Simulation summary

The reaction Ta(NMe2)5 → Ta(NMe2)4* + NMe2* (Ta(NMe2)5 = pentakis(dimethylamido)tantalum) at a full inhibitor layer of acetylacetone (enol) (bound by Hacac → C5H7O2* + ½ H2; 2.5 per nm²), less one molecule per cell, on bare Ru(0001) (1.57 nm² cell, gas at 10 Pa) was studied in transition-state theory on rev-vdW-DF2//r2SCAN+rVV10 (remark: not checked against measurements; a product has no bond to the surface, and might desorb; with estimated vibrations), where its log10 of the net rate per site in s⁻¹ at 150 °C, ignoring competing reactions equals -26.5, its log10 of the net rate per site in s⁻¹ at 250 °C, ignoring competing reactions equals -22.7 and its log10 of the net rate per site in s⁻¹ at 350 °C, ignoring competing reactions equals -20.5.
The reaction [C4H12NSi]* + Ru(tmm)(CO)3 → [C4H12NSi]Ru(tmm)(CO)2* + CO (Ru(tmm)(CO)3 = tricarbonyl(trimethylenemethane)ruthenium) at a full inhibitor layer of bis(dimethylamino)dimethylsilane (bound by SiMe2(NMe2)2 + H* → SiC4H12N* + C2H7N; 1.8 per nm²) on a-Al<sub>2</sub>O<sub>3</sub> with a surface OH coverage of 7.2 per nm² (10 Pa gas pressure, 1.11 nm² cell) was studied in transition-state theory on rev-vdW-DF2//r2SCAN+rVV10 (remark: not checked against measurements; an unconfirmed saddle; one patch of a glass that a learned potential made; the slab has a lower form; with estimated vibrations), where its log10 of the net rate per site in s⁻¹ at 150 °C, ignoring competing reactions equals -20.5, its log10 of the net rate per site in s⁻¹ at 250 °C, ignoring competing reactions equals -16.9 and its log10 of the net rate per site in s⁻¹ at 350 °C, ignoring competing reactions equals -14.4.
The reaction Mo(PhEt)2 → C16H19Mo* + H* (by C-H scission; Mo(PhEt)2 = bis(ethylbenzene)molybdenum) on bare W(110) slab (10 Pa gas pressure, 1.13 nm² cell) was studied in transition-state theory on r2SCAN+rVV10 (remark: this method missed its lab check on sticking probabilities; a lower, reacted state exists; a structure isn't fully relaxed; assumes that the H is carried off; crowded by its periodic images; the adsorbed molecule has a nearly broken bond), where its log10 of the net rate per site in s⁻¹ at 150 °C, ignoring competing reactions equals 3.9, its log10 of the net rate per site in s⁻¹ at 250 °C, ignoring competing reactions equals 4.1, its log10 of the net rate per site in s⁻¹ at 350 °C, ignoring competing reactions equals 4.1 and its log10 of the net rate per site in s⁻¹ at 450 °C, ignoring competing reactions equals 4.0.
The reaction Ru(tmm)(CO)3 → Ru(tmm)(CO)2* + CO (Ru(tmm)(CO)3 = tricarbonyl(trimethylenemethane)ruthenium) at a full inhibitor layer of 2,2,6,6-tetramethyl-3,5-heptanedione (enol) (bound by Hthd + NH2* → C11H19O2* + NH3; 1.7 per nm²), less one molecule per cell, on amorphous Si<sub>3</sub>N<sub>4</sub> with 4.3×10¹⁴ cm⁻² NH<sub>2</sub> and 4.3×10¹⁴ cm⁻² NH (10 Pa gas pressure, 1.16 nm² cell) was studied in transition-state theory on rev-vdW-DF2//r2SCAN+rVV10 (remark: not checked against measurements; its edge-sharing tetrahedra may be unusually reactive; one patch of a glass that a learned potential made; the reference layer relaxed to a lower form; the slab has a lower form; with estimated vibrations), where its log10 of the net rate per site in s⁻¹ at 150 °C, ignoring competing reactions equals -15.8, its log10 of the net rate per site in s⁻¹ at 250 °C, ignoring competing reactions equals -12.8 and its log10 of the net rate per site in s⁻¹ at 350 °C, ignoring competing reactions equals -10.8.
Within transition-state theory on r2SCAN+rVV10, the reaction [C5H9O2]* + HfCp(NMe2)3 → NMe2* + [C5H9O2]Hf(C5H5)(NMe2)2 (HfCp(NMe2)3 = (cyclopentadienyl)tris(dimethylamido)hafnium) at a full inhibitor layer of pivalic acid (bound by tBuCOOH + OH* → C5H9O2* + H2O; 2.8 per nm²), less one molecule per cell, on a-SiO<sub>2</sub> with a surface OH coverage of 4.1 per nm² (10 Pa gas pressure, 1.45 nm² cell) (remark: not checked against measurements; from a constrained structure, not a true saddle; one patch of a glass that a learned potential made; the slab has a lower form; with estimated vibrations) is found to have a log10 of the net rate per site in s⁻¹ at 150 °C, ignoring competing reactions of -15.3, a log10 of the net rate per site in s⁻¹ at 250 °C, ignoring competing reactions of -13.3 and a log10 of the net rate per site in s⁻¹ at 350 °C, ignoring competing reactions of -11.9.
The reaction HfCl4 → HfCl3* + Cl* at a full inhibitor layer of bis(dimethylamino)dimethylsilane (bound by SiMe2(NMe2)2 → SiC6H17N2* + ½ H2; 2.0 per nm²) on bare Mo(110) slab (10 Pa gas pressure, 1.54 nm² cell) was studied in transition-state theory on optB88-vdW//r2SCAN+rVV10 (remark: not checked against measurements; from a constrained structure, not a true saddle; the inhibitors move aside, over an unknown barrier; the top may be a constrained point on the way into the layer; with estimated vibrations), where its log10 of the net rate per site in s⁻¹ at 150 °C, ignoring competing reactions equals -1.2, its log10 of the net rate per site in s⁻¹ at 250 °C, ignoring competing reactions equals -0.9 and its log10 of the net rate per site in s⁻¹ at 350 °C, ignoring competing reactions equals -0.7.
The reaction O-H* + Si(nPr)(OMe)3 → O-Si(nPr)(OMe)2* + MeOH (Si(nPr)(OMe)3 = trimethoxy(propyl)silane) on a-HfO<sub>2</sub> with a surface OH coverage of 6.7 per nm² (10 Pa gas pressure, 1.19 nm² cell) was studied in transition-state theory on r2SCAN+rVV10 (remark: this method missed its lab check on sticking probabilities; one patch of a glass that a learned potential made; other bonds change too), where its log10 of the net rate per site in s⁻¹ at 150 °C, ignoring competing reactions equals 3.5, its log10 of the net rate per site in s⁻¹ at 250 °C, ignoring competing reactions equals 2.4, its log10 of the net rate per site in s⁻¹ at 350 °C, ignoring competing reactions equals 1.1 and its log10 of the net rate per site in s⁻¹ at 450 °C, ignoring competing reactions equals 0.1.